| compound | symmetry | functional | net magnetic moment [μB/atom] |
|---|---|---|---|
| orthorhombic MgLiB₁₃C | Ima2 | DFT (r2SCAN) | 0.00 |
| D023-Ga₃Zr | - | revTPSS | 0.00 |
| Cs2NH2 | C2 | r2SCAN+rVV10 | 0.00 |
| BeAlVO4 | Pnma | DFT (r2SCAN) | 0.00 |